rev-vdW-DF2 predicts that the surface step Ir(CH2CHCH2)* + O* → Ir(CH2CHCH)* + OH* on the (211) face of iridium (remark: this method missed its lab check) has an energy barrier measured from the isolated adsorbed reactants of 1.40 eV.
RPBE//rev-vdW-DF2 gives the reaction MoBr4* + B* → MoBr3* + BBr* on Mo(110) (remark: only an estimate, as no saddle converged; a reactant or product has no intact minimum; further bonds break past the saddle) an energy barrier measured from the isolated adsorbed reactants of 0.88 eV.
rev-vdW-DF2 gives the surface step CH3NC(CH3)O* + O* → CH3C(O)NCH2* + OH* on the (10-15) face of ruthenium (remark: this method missed its lab check) an energy barrier measured from the isolated adsorbed reactants of 1.72 eV.
r2SCAN+rVV10//rev-vdW-DF2 predicts that the reaction of adsorbed Al(CH3)2 with adsorbed RhF6 to form adsorbed Al(CH3)2F and RhF5 on Rh(111) (remark: the same calculation in rev-vdW-DF2 missed its lab check; the energy of spin polarization is rev-vdW-DF2's; the saddle is only one stage's, and another may be higher; a lower minimum lies just before the saddle; DFT didn't follow the whole path; the slab's lower magnetic state isn't used; the top lies below the separated reactants or products) has an energy barrier measured from the isolated adsorbed reactants of -0.28 eV.